{"formula": "ordered Mo0.5W0.5AlN2", "sg": "P3m1", "case": "superlattice period 2 + 2", "xc": "DFT-PBEsol", "atomic volume [Å³/atom]": 11.1}